Formula; Symmetry; Case; Functional; Result; experimental value
Mn3Fe2B2; Amm2; -; DFT (r2SCAN); "ρ 7.02 g/cc; formation energy with respect to competing phases 79 meV atom⁻¹; atomization energy per atom 4.67 eV per atom; density of states at the Fermi energy 0.52 per eV per atom"; -
cubic perovskite potassium manganese trifluoride; -; -; r²SCAN+U; "ρ 3.39 g/cc; formation energy with respect to competing phases -28 meV atom⁻¹"; density 3.395 g/cm³ (perovskite, pycnometry)
La2MoO6; P21/c; -; DFT (r2SCAN); "ρ 6.83 g/cc; formation energy with respect to competing phases 102 meV atom⁻¹; atomization energy per atom 6.47 eV per atom"; -
Sr2MgIrO6; Fm-3m; -; DFT (r2SCAN); "ρ 6.60 g/cc; formation energy with respect to competing phases -69 meV atom⁻¹; atomization energy per atom 5.26 eV per atom"; -
MnPtF6; R-3; -; DFT (r2SCAN); "ρ 5.70 g/cc; atomization energy per atom 3.88 eV per atom"; density 5.64 g/cm³ (LiSbF6 type, powder)
Li5Sr2Ni2N4; I4/mmm; -; DFT-PBE; "ρ 3.08 g/cc; formation energy with respect to competing phases 25 meV atom⁻¹; atomization energy per atom 3.66 eV per atom; density of states at the Fermi energy 0.25 per eV per atom"; -
EuIr6B4; P6/mmm; -; DFT (r2SCAN); "ρ 14.32 g/cc; atomization energy per atom 6.78 eV per atom; density of states at the Fermi energy 0.64 per eV per atom"; -
TiW3MoC5; R3m; -; DFT (r2SCAN); "ρ 12.26 g/cc; formation energy with respect to competing phases 20 meV atom⁻¹; atomization energy per atom 7.56 eV per atom; density of states at the Fermi energy 0.20 per eV per atom"; -
MnNiP; Pnma; -; DFT-PBE; "ρ 7.04 g/cc; formation energy with respect to competing phases -29 meV atom⁻¹; atomization energy per atom 4.60 eV per atom; density of states at the Fermi energy 0.41 per eV per atom"; -
Ni4Ga3Al; R3; -; DFT (r2SCAN); "ρ 8.04 g/cc; atomization energy per atom 4.30 eV per atom; density of states at the Fermi energy 0.324 per eV per atom"; -
MgTi2O4; I41/a; -; r²SCAN+U+rVV10; "ρ 3.92 g/cc; formation energy with respect to competing phases -8 meV atom⁻¹"; MgTi2O4 (spinel, Fd-3m): density 4.05 g/cm³ (pycnometry)
Sm3FeO6; Cmc21; -; r²SCAN+U; "ρ 6.99 g/cc; formation energy with respect to competing phases 9 meV atom⁻¹"; -
ScVC2; R-3m; treated as non-magnetic; DFT (r2SCAN); "ρ 4.77 g/cc; atomization energy per atom 6.55 eV per atom; density of states at the Fermi energy 0.18 per eV per atom"; -
MnSnF6; Fm-3m; -; DFT (r2SCAN); "ρ 3.57 g/cc; atomization energy per atom 4.28 eV per atom"; MnSnF6 (LiSbF6 type, R-3): density 3.98 g/cm³ (pycnometry)
K5Co2Fe3O10; P4; -; r²SCAN+U; "ρ 3.63 g/cc; formation energy with respect to competing phases 60 meV atom⁻¹"; -
Ca2BeP2; Pmmn; -; DFT (r2SCAN); "ρ 2.45 g/cc; formation energy with respect to competing phases 23 meV atom⁻¹; atomization energy per atom 4.07 eV per atom"; -
ThMn2P2; I4/mmm; treated as non-magnetic; DFT (r2SCAN); "ρ 8.81 g/cc; atomization energy per atom 4.65 eV per atom; density of states at the Fermi energy 0.755 per eV per atom"; -
BaIr2B2; I4/mmm; -; DFT (r2SCAN); "ρ 10.15 g/cc; formation energy with respect to competing phases -46 meV atom⁻¹; atomization energy per atom 6.34 eV per atom; density of states at the Fermi energy 0.23 per eV per atom"; -
MnTa2O5F2; C2/c; -; r²SCAN+U; "ρ 7.18 g/cc; formation energy with respect to competing phases 17 meV atom⁻¹"; -
TiOsB; Cmcm; -; DFT-PBE; "ρ 11.82 g/cc; formation energy with respect to competing phases 191 meV atom⁻¹; atomization energy per atom 7.22 eV per atom; density of states at the Fermi energy 0.55 per eV per atom"; -
Ca(OH)2·5H2O; P1; -; DFT (r2SCAN); "ρ 1.86 g/cc; formation energy with respect to competing phases 31 meV atom⁻¹; atomization energy per atom 3.76 eV per atom"; -
K2CdZnF6; Fm-3m; -; DFT-PBEsol; ρ 4.11 g/cc; -
lithium phosphate monobasic; Pc; -; r²SCAN+D4; "ρ 2.30 g/cc; formation energy with respect to competing phases 31 meV atom⁻¹"; LiH2PO4 (Pna21): density 2.03 g/cm³
B7O9F3; C2; -; DFT-PBE; "ρ 0.86 g/cc; atomization energy per atom 6.43 eV per atom"; -